Crystal  Symmetry  Case  Functional  Remark  Result
amorphous Al2SiO5  -  reaction Al-O + HCl → Al-Cl + H-O of one molecule with one Al-O bond, at one 1.7 Å bond picked for a low transition state and for a low product, with the attacked Al bonded to 4 O, and the leaving O to 2 Al at an angle of 126° to the bond  r2SCAN+rVV10  this method missed its lab check on reaction energies; a learned potential made the glass; other bonds change too; the search is unsure in glasses with a metal; the molecule falls apart with no barrier; the attacked bond doesn't fully break  Gibbs free energy of reaction at 25 °C with each gas at 1 bar -0.57 eV; Gibbs free energy of reaction at 400 °C with each gas at 1 bar 0.04 eV; Gibbs free energy of reaction at 900 °C with each gas at 1 bar 0.82 eV
elementary step HCOOH(ad) → CHOH(ad) + O(ad) on acac-modified Ir(111) (ligand density 1.9 nm⁻²)  -  1.61 nm² cell, acac: acetylacetonate  r2SCAN+rVV10//rev-vdW-DF2  the same calculation in rev-vdW-DF2 missed its lab check on clean surfaces' barriers; any barrier to entering the layer is left out  saddle-point energy with respect to the gaseous reactant 0.01 eV
non-crystalline In-Zn oxide of metal composition In:Zn = 2:1  -  O atom (bonded to 2 In and 1 Zn; to 2 In and 2 Zn without the defect; 3.00 Å from the defect) at interstitial H (charge -1; as H on metal; nearest metals Zn at 1.7 Å, In at 1.9 Å, Zn at 2.8 Å, Zn at 3.0 Å and Zn at 3.4 Å)  DFT-r2SCAN  not checked against measurements; a learned potential made the glass; usually not the lowest form at this charge; includes a lasting rearrangement of the glass; without the cell's charged background, about 0.2 eV higher per unit of positive charge; with the core hole its sign may differ  initial-state contribution to the O 1s binding energy shift from the average over O atoms in the defect-free film -0.28 eV; O 1s binding energy shift without final-state effects, relative to the same atom in the absence of the defect -0.42 eV
cristobalite-like GeSe$_2$  I$\bar{4}$2d, tetragonal  interstitial Ta ($\mathrm{Ta_{i}}$)  G0W0@r2SCAN + r2SCAN+rVV10 relaxation energies  a lower state may be missing; spin-orbit coupling matters here, and is left out; less sure for a partly filled d or f shell; a charge may not be stable; not converged with the cell's size; not checked against measurements  (2+/+) CTL above the VBM 1.12 eV; (+/0) CTL above the VBM 1.35 eV; (2−/3−) CTL above the VBM 2.44 eV
fully strained Al$_{0.25}$Ga$_{0.75}$N epilayer on GaN(0001)  -  Al atom (bonded to 4 N at 1.84 to 2.21 Å; 2.7 Å from the defect's centre; 0.8 Å into the Al0.25Ga0.75N from the interface at the Ga face (0001) of GaN) at an N vacancy (charge +3; 3.5 Å into the Al0.25Ga0.75N from the interface at the Ga face (0001) of GaN) in a stack  PBEsol ΔSCF on HSE06 geometries  atoms' shifts narrowly missed their lab check; one small model of the interface; the alloy is an ordered stand-in; the frozen core made Al's shifts 12% off in test molecules  Al 2p BE shift vs. the same atom without the defect 1.41 eV; Al 2p chemical shift due to initial-state effects, relative to the same atom in the defect-free system 1.44 eV; screening part of the defect-induced Al 2p core-level shift (same atom, with vs. without the defect) -0.03 eV
baddeleyite-type HfO$_2$  -  vacancy-W pair (VO–WHf), charge +2, spin 1, on the O site with 3 Hf at a mean 2.08 Å, about C1 symmetry, nucleus: Hf with 7 O at 2.04 to 2.23 Å, 3.37 Å from the atom with the most spin  PBEsol on HSE06 geometries  hardly checked against measurements for such a metal; the isotropic part lacks core polarization  isotropic component of the ¹⁷⁷Hf hyperfine tensor 16.9 MHz; ¹⁷⁷Hf dipolar HFC A$_{dip}$ (A∥ = A$_{iso}$ + 2A_dip) 0.55 MHz
pristine (010) face of beta-Ga$_2$O$_3$  -  band of the skeletal bend at Si bonded to three C and O (mixed with the antisymmetric Ga-O stretch of O bonded to two Ga and Si; skeletal bend at N bonded to two C and two Ga; one mode per cell) at the reacting site after the step SiMe3(NMe2) → SiMe3* + NMe2*, simulation cell of 1.4 nm²  r2SCAN+rVV10  such values missed their lab check in r2SCAN+rVV10; the product may have lower forms  band position (harmonic approximation) 491 cm^-1; harmonic wavenumber after deuteration (H → D) 434 cm^-1
clean (110) surface of RuAl  -  C atom (bonded to H and 2 C, and to Ru of the surface; one of 3 alike) of intact adsorbed Pt(MeCp)Me3, θ = 1.00 nm⁻²  PBEsol ΔSCF on r2SCAN+rVV10 geometries  its lab check passed, but had no case like this; partly dissociated, with a bond stretched by over 18%; at best metastable, as a reacted form is lower  C 1s core-level binding energy (CLBE, Fermi-level reference, aligned to one measured peak) 283.98 eV
clean (2 × 1) Ge(001) surface  -  band of the bend of GeH bonded to three Ge (2 modes per cell) at the reacting site after the step PH3(g) → PH2* + H* (at the two atoms of one dimer (bare Ge and bare Ge)), simulation cell of 2.6 nm²  DFT-PBEsol  not checked against measurements; the product may have lower forms; rough, from few k-points  IR intensity per cell summed over both in-plane directions 1100 km/mol
C-for-Si substitution in the near-interface region of SiO$_2$ on polar-oriented 4H-SiC  -  2.3 Å into the amorphous SiO2 from interface 2, the C face, (000-1), of 4H-SiC against SiO2, at a site bonded to 4 O, Fermi level at the VBM of 4H-SiC, against graphite and Si  DFT-HSE06  one site in one model; not checked against measurements  defect formation energy in charge state +1 7.41 eV
the reaction Al(C2H5)3Cl* + NiCl* → Al(C2H5)2Cl* + Ni(C2H5)Cl* on Al-terminated NiAl(100)  -  -  harmonic transition-state theory on rev-vdW-DF2  this method missed its lab check on barriers; the saddle is only one stage's, and another may be higher; DFT didn't follow the whole path  log10 of the forward rate constant in site⁻¹ s⁻¹ at 200 °C and unit coverages 6.7; log10 of the forward rate constant in site⁻¹ s⁻¹ at 300 °C and unit coverages 7.7; log10 of the forward rate constant in site⁻¹ s⁻¹ at 400 °C and unit coverages 8.4; log10 k$_b$ (s⁻¹ per site, unit coverages) at 300 °C 1.4
clean Au(111)  -  Cl atom (in Cl3Ti; bonded to Ti; one of 3 alike) of the adsorbed product of the step TiCl4 → TiCl3* + Cl*, θ = 0.86 nm⁻²  PBEsol ΔSCF on r2SCAN+rVV10 geometries  not checked against measurements; the real surface's full reconstruction is left out; the product may have lower forms  ΔBE(Cl 2p3/2) vs. Cl bonded to Ti in TiCl$_4$(g) (adsorbate-free surface work function Φ added) -2.51 eV
breaking in water of the tin–oxygen bond of Sn(OH)$_3$-OSn(OH)$_3$, a cluster mimicking SnO$_2$, by NH$_2$OH binding through its own oxygen  -  3 extra explicit H2O, [etchant] = 1 M, incoming ligand coordinates to the metal first  r2SCAN-D4/SMD//B3LYP-D4  this method missed its lab check; includes the metal's uptake of water; the metal may hold too few waters; forms with a further bridge, which can be much lower, were left out  first transition-state free energy with respect to infinitely separated reactants (tin–oxygen bond formation and hydrogen transfer, 25 °C) -95.4 kJ mol⁻¹; Gibbs energy with respect to the infinitely separated reactants of the intermediate with the bond intact and a new group other than water coordinated to the metal at 25 °C -123.1 kJ mol⁻¹; Gibbs free energy of TS2 (Sn–O bond cleavage) relative to the separated reactants at 25 °C -82.9 kJ mol⁻¹; free energy of the product complex with respect to the isolated reactants at 25 °C -84.0 kJ mol⁻¹
non-crystalline In-Ga oxide of metal composition In:Ga = 2:1  -  O atom (neighbours Ga at 1.80 Å (which has 4 O), Ga at 1.81 Å (4 O); 1.99 Å from the defect) at an O vacancy (charge 0; the missing O was bonded to 2 In and 1 Ga; nearest metals In at 1.7 Å, In at 1.7 Å, Ga at 2.6 Å, Ga at 3.1 Å and Ga at 3.3 Å)  r2SCAN with half a core hole  such values missed their lab check; a learned potential made the glass; it may ionize in a larger cell  O K-edge NEXAFS onset shift referenced to the same atom without the defect -0.68 eV; centre-of-gravity shift of the O K-edge absorption spectrum with respect to the same atom in the defect-free cell -0.03 eV
Ru at the coincidence interface of Cu(111) with two sheets of 2H-MoS2  -  substituting on the most compressed Cu site, one solute atom per 1.04 nm², matched at 19:12 surface cells, rotated by 6.6°, MoS2 strained by -0.2% and -0.2%  r2SCAN+rVV10  not checked against measurements; an idealized interface, with no sites tried inside the MoS2  segregation energy ΔE$_{seg}$ from a bulk Cu substitutional site (negative if bound) 0.22 eV
InAs  F$\bar{4}$3m, cubic  stretched along [111] with all other stress components relaxed to a constant 4 GPa hydrostatic pressure, stress and strain in excess of their hydrostatic values  DFT-r2SCAN  not checked against measurements  ideal tensile strength (first maximum of the true stress) 15.3 GPa; critical engineering strain ε$_c$ at peak tensile stress 21.4 %
Cl-covered Si(001)-2×1  -  neutral N atom on Si's site, 2.36 nm² cell  rev-vdW-DF2//r2SCAN+rVV10  r2SCAN+rVV10 missed its lab check; includes a rearrangement of the surface; other bonds change too; the dopant has lost some of that site's bonds  E$_{seg}$(9→1), top layer, negative = favourable -0.75 eV
bare Co(0001)  -  ordered monolayer of the phosphonic acid C12H27O3P (R-PO(OH)2 → RPO3H* + ½ H2, R = dodecyl)  BEEF-vdW on rev-vdW-DF2 geometries  not checked against measurements; a small difference, which magnifies errors  differential reaction energy per molecule from 3.81 to 4.76 molecules/nm² (negative = favorable) -3.7 eV
bare θ-TaN(0001), ending in Ta  -  surface Ta atom (bonded to H and 3 N; level with the adsorbate-free surface's top heavy atom) beside reacted acetic acid (split into C2H3O (on Ta), O (on Ta) and H (on Ta)), coverage 1.12 per nm²  RPBE ΔSCF on r2SCAN+rVV10 geometries  its lab check passed, but had no case like this; the surface is metastable, as it has a lower form; its calibration, in a metal, may not carry over; other products may be lower  Ta 4f7/2 core-level binding energy (CLBE, Fermi-level reference, aligned to one measured peak) 22.68 eV
a Si dangling bond (backed by three Si) near the interface of HfO2 on Si(001)  -  0.7 Å into the Si from interface 2, the lower (001) face of Si against HfO2, total charge 0, reaction: Si-H + NH3 → Si-NH2 + H2  HISS + transition-state theory with a kT/h prefactor  one path at one site in one model; an end point may not be fully relaxed; more than one step, with one saddle converged; not checked against measurements  lg(k$_f$/s⁻¹), ZPE-corrected, at 125 °C -1.5; lg(k$_f$/s⁻¹), ZPE-corrected, at 400 °C 4.6
CHC(O)CHCO* on Rh(100)  -  -  RPBE//rev-vdW-DF2  the same calculation in rev-vdW-DF2 missed its lab check  formation energy taking CH$_4$(g), H$_2$O(g) and H$_2$(g) as reference states 6.49 eV
non-crystalline Ga-Zn oxide of metal composition Ga:Zn = 1:1  -  O atom (bonded to 2 Ga and 1 Zn at 1.83 to 2.03 Å), quenched sample no. 5, free of defects  r2SCAN with semicore states  such values missed their lab check; a learned potential made the glass  C_Q (e²qQ/h) of ¹⁷O -3.01 MHz
amorphous In-Ga-Zn-O (In:Ga:Zn = 1:3:2)  -  Ga atom (bonded to 4 O; 3.79 Å from the defect) at an O vacancy holding one H (charge -1; as H on metal; the missing O was bonded to 2 Ga and 1 Zn; nearest metals Ga at 1.5 Å, Ga at 1.6 Å, Zn at 2.0 Å, Ga at 3.5 Å and Zn at 3.5 Å)  DFT-r2SCAN  not checked against measurements; a learned potential made the glass; metals trap two of the electrons, and in HSE06 such forms are almost never as stable as charge +1; without the cell's charged background, about 0.2 eV higher per unit of positive charge; with the core hole its sign may differ  initial-state contribution to the Ga 1s binding energy shift from the average over Ga atoms in the defect-free film 0.04 eV; Ga 1s binding energy shift without final-state effects, relative to the same atom in the absence of the defect -0.03 eV
W$_2$C  P$\bar{3}$1m, trigonal  vacancy-mediated Fe diffusion, W-site substitutional–vacancy pair, vacancy also on the W site  RPBE on r2SCAN geometries  not checked against measurements  solute–vacancy binding energy (positive = attractive) 0.23 eV
reaction Ru(CO)4* → Ru(CO)3* + CO* on Ru/Si-terminated CsCl-type RuSi(110) precovered with 6.2 CH3 per nm²  -  A = 0.97 nm²  harmonic transition-state theory on rev-vdW-DF2  this method missed its lab check on clean surfaces' barriers; the surface itself rearranges; an adsorbed state may be short-lived; the layer rearranges into a higher form than its reference, and a lower one may exist; no saddle, as the path falls straight to the products; may be too fast, as any rise to the separated fragments isn't counted  log10 k$_{fwd}$ (s⁻¹) at 200 °C 13.0; log10 k$_{fwd}$ (s⁻¹) at 300 °C 13.0; log10 k$_{fwd}$ (s⁻¹) at 400 °C 12.9
bare amorphous Al2O3  -  Cl atom (bonded to B, and to Al of the surface; one of 2 alike) of intact adsorbed BCl3, coverage 0.90 per nm²  HSE06 ΔSCF on r2SCAN+rVV10 geometries  not checked against measurements; one small patch, and a learned potential made the glass; at best metastable, as a reacted form is lower; a bond of the surface opens  Cl 2p3/2 core-level shift (CLS) from the line of Cl bound to B in gas-phase BCl$_3$ -1.35 eV
solid phase of FeMn$_2$(CO)$_{14}$  -  molecular crystal, sp. gr. C2/m, Z(primitive) = 2  r2SCAN+rVV10//rev-vdW-DF2  the same calculation in rev-vdW-DF2 missed its lab check on differences between like compounds; melting and decomposition are ignored  log10(p$_{vap}$/Pa) at 25 °C -3.6; log10(p$_{vap}$/Pa) at 75 °C -0.6; log10(p$_{vap}$/Pa) at 125 °C 1.6; solid–vapour equilibrium temperature at 1 Torr 413 K
SiCl$_3$I* on tetragonal MoSi$_2$(110) (Mo/Si termination)  -  -  rev-vdW-DF2  this method missed its lab check on binding energies  G$_{ads}$ (harmonic), 10 Pa, 200 °C -1.02 eV; G$_{ads}$ (harmonic), 10 Pa, 300 °C -0.77 eV; G$_{ads}$ (harmonic), 10 Pa, 400 °C -0.52 eV
gas-phase abstraction Co(EtCp)2 + CH3 → Co(cyclo[C(CHCH3)CHCHCHCH])(EtCp) + CH4  -  -  transition-state theory with Eckart tunneling on PBE0-D3(BJ)//ωB97X-D3(BJ)  not checked against measurements  common logarithm of the high-pressure limiting rate coefficient in cm³ molecule⁻¹ s⁻¹ at 100 °C -14.6; common logarithm of the high-pressure limiting rate coefficient in cm³ molecule⁻¹ s⁻¹ at 200 °C -14.3; common logarithm of the high-pressure limiting rate coefficient in cm³ molecule⁻¹ s⁻¹ at 300 °C -14.0; common logarithm of the high-pressure limiting rate coefficient in cm³ molecule⁻¹ s⁻¹ at 400 °C -13.8
α-cristobalite SiO2(101) with 4.9 single silanols per nm²  -  band of the O-H stretch of weakly hydrogen-bonded OH bonded to Si (one mode per cell) at the reacting site before the step O-SiMe3* + ZnEt2 → O-ZnEt* + SiMe3Et (earlier: SiMe3(NMe2) binds at O-H and loses NMe2 as HNMe2), 1.6 nm² cell  rev-vdW-DF2  not checked against measurements  IR intensity per cell with the field normal to the surface 1.2 km/mol
conversion of Mo(N(CH$_3$)$_2$)3(NH$_3$)* to Mo(N(CH$_3$)$_2$)3(NH$_2$)* + H* on the Mo/N-terminated (001) facet of β-Mo$_2$N  -  -  r2SCAN+rVV10//rev-vdW-DF2  this method puts whole depositions too far uphill  ΔE$_{rxn}$ (species adsorbed separately) -0.90 eV
HfSiO$_4$  I4$_1$/amd, tetragonal  Re incorporated on the Hf sublattice (ReHf)  DD-RSH-CAM  spin-orbit coupling matters here, and is left out; less sure for a partly filled d or f shell; a charge may not be stable; the carriers may be the host's own  (2−/3−) CTL above the VBM 7.94 eV; (2−/3−) CTL below the CBM 0.95 eV